First-principles data

Within B3LYP, FeOCl [Pmmn] (remark: it relaxed far from the starting structure) is found to have a computed least direct gap of 3.26 eV.